Crystal	Space group	System	Method	Remark	Result
Mo segregant at the Al-terminated Rh(111)/α-Al2O3(0001) coincidence interface	-	Rh replaced by a solute atom 3.2 Å from the interface, coverage one solute per 0.75 nm², 3 and 1 surface cells matched, relative rotation 30°, Al2O3 strained -2.2% and -2.2%	r²SCAN	not checked against measurements; an idealized interface, with no sites tried inside the Al2O3; the cell's two interfaces act on each other across the thin layer; the host has moments that may be an artifact	segregation energy ΔE_seg from a bulk Rh substitutional site (negative if bound) -0.28 eV
tetragonal P42/nmc ZrO2 containing 12.5 substitutional Ge atoms per 100 cation sites (dopants successively filling adjacent cation sheets normal to the polar phase's [100] direction)	-	fully relaxed Zr28Ge4O64 supercell	HSE06	not checked against measurements; the tetragonal cell is distorted, and is tetragonal only on average	calculated bandgap energy (counting any defect levels) 5.61 eV
the reaction Al(acac)(CH3)2* → Al(CH3)2* + acac* on Ru(0001)	-	acac: acetylacetonate	RPBE//rev-vdW-DF2	this method puts whole depositions too far uphill; a pose with a barely broken bond is lower	reaction energy E_rxn, non-interacting separate adsorbates 0.50 eV
P42/nmc tetragonal HfO2, Be on 3.12% of cation sites, compensating O vacancies on 1.56% of O sites	-	coherent with the (001) plane of the polar phase at 0% biaxial strain, in its own most stable orientation, one SQS supercell (Hf31BeO63)	r2SCAN+rVV10	the tetragonal cell is distorted, and is tetragonal only on average	crystal volume per cation-sublattice site 33.20 Å^3; mean biaxial stress (tension positive) 1.2 GPa
near-interface regular Ge-Ge bond in GeO2 on Ge(001)	-	1.1 Å into the Ge from interface 1, total charge 0, reaction: among the atoms of Ge-Ge + NH3, a step that breaks Ge-Ge, Ge-Ge, Ge-N and N-H and forms Ge-H, Ge-N and Ge-H	HSE06	one path at one site in one model; not checked against measurements	energy difference between final and initial states, E_f − Ei 2.72 eV
pair of neutral Cu and Ga atoms in vacuum	-	spin treatment: unrestricted, state: lowest found	scalar-relativistic r2SCAN	-	total spin squared ⟨S²⟩ at an interatomic distance of 0.6 Å 2.01; total spin squared ⟨S²⟩ at an interatomic distance of 0.7 Å 2.01; total spin squared ⟨S²⟩ at an interatomic distance of 0.8 Å 2.01; total spin squared ⟨S²⟩ at an interatomic distance of 0.9 Å 2.03; total spin squared ⟨S²⟩ at an interatomic distance of 1 Å 2.24; total spin squared ⟨S²⟩ at an interatomic distance of 1.1 Å 2.01
ring-closed CH2CH2CH2CHCHCH adsorbed on the aluminum-terminated (100) face of RuAl	-	-	optB88-vdW//rev-vdW-DF2	the same calculation in rev-vdW-DF2 missed its lab check	formation energy ΔEf with respect to gaseous CH4 and H2 4.41 eV
transition state in the aqueous cleavage of the Sn-O bond of Sn(OH)3-OSn(OH)2CH3 (a cluster model of a tin-oxo resist) by OH⁻	-	3 further explicit waters, etchant at 1 mol/L, hydrolysis; at this point: Sn-O breaks	B3LYP-D4/C-PCM	-	Sn–O_LG distance (LG: leaving group) 3.110 Å; imaginary-mode frequency νi (magnitude) 78 1/cm
zinc-blende InP	F-43m, cubic	silicon-for-phosphorus substitution, N_defect = 1e20 cm^-3, charge state -1, free-carrier scattering omitted	HSE06 (partly with r2SCAN force constants) + T-matrix and Boltzmann transport	the same calculation in r2SCAN missed its lab check on dopants that give free carriers; the defect's scattering is probably a little low; the change in the bonds probably reaches beyond the atoms calculated	mode-averaged phonon-defect scattering rate at ν = 0.5 THz 0.0039 ns⁻¹; mode-averaged phonon-defect scattering rate at ν = 1 THz 0.090 ns⁻¹; mode-averaged phonon-defect scattering rate at ν = 1.5 THz 1.6 ns⁻¹; mode-averaged phonon-defect scattering rate at ν = 2 THz 18 ns⁻¹; mode-averaged phonon-defect scattering rate at ν = 3 THz 17 ns⁻¹
fluorite CaF2	-	phosphorus-for-fluorine substitution	HSE06	-	ZPL of the conduction-band-to-defect transition (initial charge state +2) 4.81 eV; E_rel (e⁻ capture at q = +2) 3.27 eV; mean energy of the phonons coupled to electron capture by a center of charge +2 47 meV; HR factor S, lower limit (e⁻ capture, charge state +2) 69.1; configuration-coordinate crossing-point barrier for electron capture by the +2 charge state 0.18 eV; peak emission energy Eem for electron capture at charge +2 (if radiative) 1.54 eV
the reaction Al(CH3CH(CH2)CH3)I* → Al(CH3CH(CH2)CH3)* + I* on Al-terminated γ-TiAl(110)	-	-	harmonic transition-state theory on RPBE//rev-vdW-DF2	-	log10(k1/s⁻¹), forward step, T = 200 °C 12.6; log10(k1/s⁻¹), forward step, T = 300 °C 12.5; log10(k1/s⁻¹), forward step, T = 400 °C 12.5; 300 °C reverse rate constant per site at unit coverages, log10(k/s⁻¹) 11.6
low-density a-InGaZnO4 model with ρ = 5.53 g·cm⁻³	-	O atom (bonded to 2 In, 1 Ga and 1 Zn; 3.07 Å from the defect) at an O vacancy (charge 0; the missing O was bonded to 2 In and 2 Zn; nearest metals In at 1.6 Å, In at 1.9 Å, Zn at 2.4 Å, Zn at 3.1 Å and Ga at 3.6 Å)	HSE06 on r2SCAN geometries	such values missed their lab check; a learned potential made the glass	¹⁷O C_Q 4.14 MHz
aqueous-phase Si–H scission by OH⁻ in the Si(SiH3)F2-H cluster model of Si	-	explicit solvation by 3 further H2O, 1 mol dm⁻³ etchant, by an associative mechanism	B3LYP-D4/C-PCM	this method missed its lab check	G(top) − G(bottom) at 25 °C for the two points that set the ωB97M-V barrier 70.3 kJ/mol
gas-phase dissociative electron attachment e⁻ + nPrSH → C2H5⁻ + CH2SH	-	parent molecule: 1-propanethiol	CCSD(T)//ωB97X-D3(BJ)	not checked against measurements	thermochemical onset at 0 K 3.72 eV
Ce-doped monoclinic Hf0.5Zr0.5O2 (P21/c) with 6.25% of cation sites substituted	-	coherent with the (111) plane of the polar phase at 0% biaxial strain, in its own most stable orientation, one SQS supercell (Hf15Zr15Ce2O64)	HSE06 on r2SCAN+rVV10 geometries	not checked against measurements; the monoclinic phase is strongly distorted	calculated bandgap energy (counting any defect levels) 4.14 eV
amorphous SiO2	-	one CO molecule	transition-state theory on rev-vdW-DF2 on r2SCAN+rVV10 geometries	not checked against measurements; a learned potential made the glass; uncertain by an order of magnitude or more; a real film may be far more permeable	common logarithm of the infinite-dilution permeability in mol m⁻¹ s⁻¹ Pa⁻¹ at T = 25 °C (median of 5 supercells) -30.5; common logarithm of the infinite-dilution permeability in mol m⁻¹ s⁻¹ Pa⁻¹ at T = 200 °C (median of 5 supercells) -25.0; common logarithm of the infinite-dilution permeability in mol m⁻¹ s⁻¹ Pa⁻¹ at T = 400 °C (median of 5 supercells) -22.1; common logarithm of the infinite-dilution permeability in mol m⁻¹ s⁻¹ Pa⁻¹ at T = 900 °C (median of 5 supercells) -19.1
amorphous In-Ga-Zn oxide (In:Ga:Zn = 4:2:3)	-	O atom (bonded to 1 In, 1 Ga and 1 Zn; 3.24 Å from the defect) at an O vacancy holding one H (charge -1; as H on metal; the missing O was bonded to 1 In, 1 Ga and 1 Zn; nearest metals Zn at 1.8 Å, In at 1.8 Å, In at 2.8 Å, In at 2.9 Å and Ga at 3.1 Å)	HSE06 on r2SCAN geometries	such values missed their lab check; a learned potential made the glass; metals trap two of the electrons, and in HSE06 such forms are almost never as stable as charge +1	¹⁷O C_Q 4.15 MHz
vapor-phase conversion of MoOCl4 and SiH2I2 into MoOCl3I and SiH2ClI by exchange of ligands	-	-	ωB97M-V//ωB97X-D3(BJ)	-	ratio of the Eckart tunneling-corrected to the uncorrected rate constant for the highest TS at 100 °C 1; ratio of the Eckart tunneling-corrected to the uncorrected rate constant for the highest TS at 200 °C 1; ratio of the Eckart tunneling-corrected to the uncorrected rate constant for the highest TS at 300 °C 1; ratio of the Eckart tunneling-corrected to the uncorrected rate constant for the highest TS at 400 °C 1
beta-Si3N4	-	defect pair of hydrogen at an interstitial site and antisite silicon on the nitrogen sublattice, charge +1, spin 1/2, on the N site with 3 Si at a mean 1.74 Å, about Cs symmetry, nucleus: H with 1 Si at 1.47 Å, part of the defect, 1.47 Å from the atom with the most spin	PBEsol on HSE06 geometries	this charge is never the stable one	¹H Fermi contact coupling -12.3 MHz; ¹H anisotropic hyperfine constant b (A∥ = a + 2b) 3.49 MHz; net unpaired spin inside the atomic Voronoi polyhedron 0.003 electrons
ReZrSi	P-62m, hexagonal	after r2SCAN structural relaxation	LAK + Boltzmann transport with a constant mean free path	the same calculation in r2SCAN missed its lab check; so anisotropic that a polycrystal's value can lie far from the mean	apparent carrier concentration from the magnitude of the mean Hall coefficient at 295 K 0.336 ×10²² cm⁻³; 295 K Hall mobility per nm of MFP 4.98 cm2/V·s
LaIr2B2C	I4/mmm	r2SCAN structure	LAK + Boltzmann transport with a constant relaxation time	the same calculation in r2SCAN missed its lab check on Hall coefficients for a constant mean free path	low-field Hall coefficient R0 for H ∥ a at T = 295 K 3.45 ×10⁻¹⁰ m³/C; RH (ordinary, B → 0, B ∥ c, T = 295 K, negative if electron-like) 1.06 ×10⁻¹⁰ m³/C; ordinary RH at 295 K (low-field limit, directional average, negative if electron-like) 2.65 ×10⁻¹⁰ m³/C
amorphous mixed oxide of indium, gallium and zinc in the atomic proportions 1:3:6	-	O atom (bonded to 2 In and 1 Zn; 2.70 Å from the defect) at interstitial H (charge -1; as H on metal; nearest metals Zn at 1.7 Å, In at 1.8 Å, In at 2.7 Å, Zn at 3.3 Å and In at 3.4 Å)	HSE06 on r2SCAN geometries	such values missed their lab check; a learned potential made the glass; usually not the lowest form at this charge	¹⁷O C_Q 4.00 MHz
3C-SiC	-	beryllium-for-carbon substitution, neutral defect with 2 unpaired electrons	HSE06 (partly with r2SCAN force constants) + T-matrix and Boltzmann transport	the same calculation in r2SCAN missed its lab check; leaves out scattering by the defect's spin or reorientation; may not be converged in the phonon mesh; from a small supercell, whose images affect the defect strongly	lattice thermal conductivity (LTC) with 1 × 10^17 defects/cm^3 at room temperature 537 W m⁻¹ K⁻¹; κL at room temperature with 1 × 10¹⁸ defects/cm³ 504 W m⁻¹ K⁻¹; lattice thermal conductivity (LTC) with 1 × 10^19 defects/cm^3 at room temperature 368 W m⁻¹ K⁻¹; lattice thermal conductivity κL (300 K, 1e20 defects/cm³) 177 W m⁻¹ K⁻¹
amorphous HfO2 surface bearing 6.7 OH groups per nm²	-	reaction O-H* + Mo(C6H6)2 → O-Mo(C6H6)(C6H6·H)*, 1.19 nm² surface unit cell, gas-phase pressure of 10 Pa	transition-state theory on r2SCAN+rVV10	this method missed its lab check on sticking probabilities; a lower path may exist; one patch of a glass that a learned potential made; with estimated vibrations	lg(A/s⁻¹) for the forward reaction of the adsorbed reactant, T = 250 °C 12.7; log10 of the first-order rate constant for reaction of the adsorbed species, in s⁻¹, at 250 °C -2.9
gas-phase reaction Ga(acac) + H2O → Ga(OH) + Hacac	-	acac: acetylacetonato	ωB97M-V//PBE0-D3(BJ)	not checked against measurements	ΔH_298K for the reaction 52.7 kJ/mol; Gibbs free energy of reaction at 298 K and 1 bar 44 kJ/mol; Gibbs free energy of reaction at 500 K and 1 bar 38 kJ/mol; Gibbs free energy of reaction at 700 K and 1 bar 33 kJ/mol
clean Mo(110)	-	reaction Mo(NtBu)2(NMe2)2 → Mo(NtBu)(NMe2)2* + NtBu* (Mo(NtBu)2(NMe2)2 = bis(tert-butylimido)bis(dimethylamido)molybdenum) at a full inhibitor layer of (dimethylamino)trimethylsilane (bound by SiMe3(NMe2) → SiC5H14N* + ½ H2; 2.0 per nm²), less one molecule per cell,, 1.54 nm² surface unit cell	rev-vdW-DF2//r2SCAN+rVV10	not checked against measurements; the inhibitors move aside, over an unknown barrier	TS energy relative to separated reactants -2.23 eV; ΔE‡ (from the adsorbed state) 0.57 eV; transition-state destabilization by the inhibitor (positive if raised), inhibited minus uninhibited surface at their respective best sites 1.97 eV; E(adsorbed products) − E(separated reactants) -2.94 eV
hydrogen-terminated silicon (111) with one hydrogen atom on each outermost silicon atom	-	C atom (in C2H5O2; bonded to H, 2 O and C) of reacted acetic acid (turned into C2H5O2 (with H from the slab, on Si)), at a coverage of 0.87/nm²	HSE06 ΔSCF on r2SCAN+rVV10 geometries	other products may be lower	C 1s core-level binding energy (CLBE, from the surface's pre-adsorption vacuum level, aligned to one measured peak) 292.71 eV
amorphous SiOₓ with x = 1.5 (modelled as Si44O66)	-	reaction Si-O + H2O → Si-OH + H-O of one molecule with one Si-O bond, at one 1.6 Å bond picked as typical, with the attacked Si bonded to 4 O, and the leaving O to 2 Si at an angle of 156° to the bond, at the transition state	r2SCAN+rVV10	the glass is a bond-switching model; the attacked bond doesn't fully break; a higher saddle may lie on the way	imaginary frequency (rest of the glass fixed) 603 1/cm; Si–O distance (attacked atom to leaving atom) 1.80 Å; distance of the molecule's oxygen atom from the attacked silicon atom 1.79 Å; distance between the attacking molecule's oxygen and the transferring hydrogen 1.40 Å; distance d(O–H) between the leaving and transferred atoms 1.10 Å
CH adsorbed on Rh(211)	-	-	rev-vdW-DF2	-	d(C_ads–Rh_surf), shortest 2.09 Å; carbon–hydrogen bond length in the adsorbate 1.11 Å
the gas-phase reaction MoO2Br2 + Si(OH)(CH3)(OSiH3)2 → MoO2(OSi(CH3)(OSiH3)2)Br + HBr	-	second reactant: a molecular model of a silanol beside a methyl; surface modeled: a low-k organosilicate	ωB97X-D3(BJ)	-	newly formed Mo–O bond distance in product 1 1.85 Å; Mayer bond index for the Mo-O bond formed in the first product 0.92; net atomic charge of Mo in the first product by Hirshfeld partitioning 0.92 e; H–Br internuclear separation for the new bond in the second-listed product 1.42 Å; Mayer bond order of the new H-Br bond in the second product 0.99
monolayer MoTe2 with an adsorbed W_4 cluster	-	lowest-energy structure found, unreacted with the surface	rev-vdW-DF2	the same calculation in r2SCAN+rVV10 missed its lab check; rests on an intact structure that is metastable against reacting with the surface	formation energy per atom with respect to bulk metal 3.70 eV; binding energy per atom relative to free atoms (positive = bound) 5.04 eV; fragmentation energy into adsorbed clusters of 2 and 2 atoms 5.74 eV
HfB2	P6/mmm, hexagonal	copper-for-boron substitution, element-rich limits at μi = μi(pure element) or where a vacancy formation energy reaches zero, other compounds neglected	PBEsol on r2SCAN geometries	not checked against measurements; may not be converged with the cell's size	Cu impurity formation energy in the Hf-rich limit, referenced to bulk Cu 0.89 eV; Cu impurity formation energy in the B-rich limit, referenced to bulk Cu 2.51 eV